- a-SiBN (atomic ratio Si:B:N = 30:15:55, density 2.854 g/cm³): r²SCAN+rVV10 (remark: a learned potential made the glass) harmonic heat capacity (500 K) 1.04 J/(g K), harmonic heat capacity (600 K) 1.13 J/(g K)